Calculated properties

- Ti2CoNi3Al6 (#107): MACE-MPA-0 (machine-learned potential) formation energy -0.57 eV per atom
- Sr5Mg (#155): MACE-MPA-0 (machine-learned potential) formation energy 0.06 eV per atom
- Pt2TeSSe2 (C2/m): DFT (r2SCAN) (remark: doubtful: it includes the strain energy of another functional's geometry) formation energy -0.41 eV per atom
- In5P3Sb2 (Imm2): r2SCAN+D3(BJ)-ATM (remark: doubtful: it includes the strain energy of another functional's geometry) formation energy -0.27 eV per atom
- MgLa2Zn3Al4 (#115): AM05 formation energy -0.36 eV per atom
- LaPt2AgSi2 (#164): AM05 (remark: doubtful: it includes the strain energy of another functional's geometry) formation energy -0.79 eV per atom
- VMoIrAu (#47): MS-PBEl formation energy -0.18 eV per atom
- Ca2AgAuO4 (#12): DFT (r2SCAN) formation energy -1.75 eV per atom
- B2NP (#115): PBEsol+D4 formation energy -0.48 eV per atom
- Si3C (#186): DFT (r2SCAN) formation energy 0.28 eV per atom
- Ti2S3Se (C2/m): HSE06+D3(BJ) formation energy -1.51 eV per atom
- La2NiPdMn2Ge4 (#21): MACE-MPA-0 (machine-learned potential) formation energy -0.65 eV per atom
- CuAlSe2 (P42/m): PET-OMAD-S (machine-learned potential) formation energy -0.47 eV per atom
- InBr2I (#194): MS2 (remark: doubtful: it includes the strain energy of another functional's geometry) formation energy -0.40 eV per atom
- BaCaC4N4S4 (#5): vdW-DF-cx (remark: doubtful: it includes the strain energy of another functional's geometry) formation energy -0.52 eV per atom
- AgAlTeSe (#6): DFT (r2SCAN) formation energy -0.48 eV per atom